Crystal & Space group & System & Theory & Remark & Result \\
\hline
cubic SrTiO3 & Pm-3m & Ni on Sr's site & DD-RSH-CAM & - & Ni–O nearest-neighbour bond length for charge -2 2.04 Å; displacement of Ni from the lattice site in charge state -2 1.37 Å \\
Si$_2$ON$_2$ & Cmc2$_1$ & Ni$_{\mathrm{Si}}$ & r²SCAN & this charge state isn't settled & Ni–O nearest-neighbour bond length for charge +1 1.76 Å; displacement of Ni from the lattice site in charge state +1 0.07 Å; Ni–O nearest-neighbour bond length for charge 0 1.78 Å; displacement of Ni from the lattice site in charge state 0 0.07 Å \\
Cu2O & Pn-3m & Ni on Cu's site & DD-RSH-CAM & this charge state isn't settled & Ni–O nearest-neighbour bond length for charge +1 1.87 Å; displacement of Ni from the lattice site in charge state +1 0.00 Å; Ni–O nearest-neighbour bond length for charge 0 1.88 Å; displacement of Ni from the lattice site in charge state 0 0.00 Å \\
ZrO2 & P42/nmc & interstitial Ni & r²SCAN & - & Ni–O nearest-neighbour bond length for charge +3 1.84 Å; Ni–O nearest-neighbour bond length for charge +2 1.99 Å \\
YAG (Y$_3$Al$_5$O$_{12}$) & Ia$\bar{3}$d & Ni$_{\mathrm{Al}}$, site 16a, first coordination shell 6 × O, average site–O distance 1.92 Å & DD-RSH-CAM & - & Ni–O nearest-neighbour bond length for charge +1 1.91 Å; displacement of Ni from the lattice site in charge state +1 0.00 Å; Ni–O nearest-neighbour bond length for charge 0 1.97 Å; displacement of Ni from the lattice site in charge state 0 0.00 Å; Ni–O nearest-neighbour bond length for charge -1 2.07 Å; displacement of Ni from the lattice site in charge state -1 0.00 Å \\
rutile SnO$_2$ & P4$_2$/mnm & Ni$_{\mathrm{Sn}}$ & DD-RSH-CAM & - & Ni–O nearest-neighbour bond length for charge -2 2.10 Å; displacement of Ni from the lattice site in charge state -2 0.00 Å \\
tetragonal BaTiO3 & P4mm & Ni on Ba's site & DD-RSH-CAM & the perfect host is probably unstable at 0 K & Ni–O nearest-neighbour bond length for charge +1 1.83 Å; displacement of Ni from the lattice site in charge state +1 1.46 Å; Ni–O nearest-neighbour bond length for charge 0 1.97 Å; displacement of Ni from the lattice site in charge state 0 1.24 Å; Ni–O nearest-neighbour bond length for charge -2 1.96 Å; displacement of Ni from the lattice site in charge state -2 1.24 Å \\
anatase TiO$_2$ & I4$_1$/amd & Ni$_{\mathrm{i}}$ & DD-RSH-CAM & this charge state isn't settled & Ni–O nearest-neighbour bond length for charge +4 1.82 Å; Ni–O nearest-neighbour bond length for charge +2 1.94 Å; Ni–O nearest-neighbour bond length for charge 0 1.93 Å \\